Computed values

formula, method, remark, log10 of the forward rate coefficient in s⁻¹ at 200 °C, log10 of the forward rate coefficient in s⁻¹ at 300 °C, log10 of the forward rate coefficient in s⁻¹ at 400 °C, "log10 of the reverse rate constant in s⁻¹ at 300 °C, per site at unit coverages"
H loss from SiHBr* to give SiBr* and H* on the Si-terminated (210) facet of TiSi (axis convention b < c < a), harmonic transition-state theory on optB88-vdW//rev-vdW-DF2, the same calculation in rev-vdW-DF2 missed its lab check on barriers, 8.9, 9.7, 10.3, 11.3
dissociation of adsorbed (CH3)3CN into adsorbed CH3C(CH2)(CH3)N and H on Mo/Si-terminated tetragonal MoSi2(110), harmonic transition-state theory on optB88-vdW//rev-vdW-DF2, the same calculation in rev-vdW-DF2 missed its lab check on barriers, 0.8, 2.8, 4.2, 6.4